Calculated properties

Formula  Space group  Functional  Cell volume per atom [A^3/atom]
orthorhombic ZnY2Si  Amm2, No. 38  r²SCAN  22.9